DFT results

With r2SCAN+rVV10 with HSE06 band edges, we obtain for I4/m Ti5Se4(110) on F-43m CdS(110) (remark: this method failed a lab check: a barrier's change between two metals on one substrate) a Φ$_{Bn}$ of -0.07 eV and a Φ$_{Bp}$ of 2.18 eV. Calculations on amorphous Zr0.9Mg0.1O1.9 on GaN with r2SCAN with hybrid band edges (remark: a learned potential made the glass; this method failed a lab check: barrier for electrons) yield an electron injection barrier of 1.206 eV. Calculations on Al$_3$Sc(111) in contact with La$_2$O$_3$(0001) with r2SCAN+rVV10 with HSE06 band edges yield a Φ$_{Bn}$ of 1.23 eV. With r2SCAN+rVV10 with HSE06 band edges, we obtain for the RuAl(110)/SiC(110) (F$\bar{4}$3m) interface (remark: this method failed a lab check: a barrier's change between two metals on one substrate) a Φ$_{Bn}$ of 0.87 eV and a Φ$_{Bp}$ of 1.35 eV.